Mn4Ni7Zn [P4/mmm] was studied in DFT (r2SCAN), where its magnetization M equals 0.49 μ_B/atom.
Ag₅S₃ [P2₁/m, no. 11] was studied in r2SCAN+rVV10, where its mean atomic volume equals 22.1 Å^3/atom.
Within r2SCAN+rVV10, Cu₂SnTaTe₅ [C222₁, no. 20] is found to have a formation energy per atom of -0.20 eV/atom.
K₄V₇CuAs₈ [C2, no. 5] was studied in DFT (r2SCAN), where its incompressibility equals 33 GPa.